First-principles data

According to DFT (PBEsol), an isolated Ru adatom on Cu(100) whose top layer contains Zr at a fraction of 1/4 (remark: the same calculation in r2SCAN+rVV10 missed its lab check on metal adatoms; the adatom is metastable, as it's lower once it enters or rearranges the surface; probably depends on the cell's size; the added element's arrangement is assumed) has an adatom binding energy relative to the free atom (negative = bound) of -6.455 eV.
At the DFT (PBEsol) level, a lone Ir ad-atom on Ru(0001) (remark: the same calculation in r2SCAN+rVV10 missed its lab check on metal adatoms) shows an adatom binding energy relative to the free atom (negative = bound) of -6.874 eV.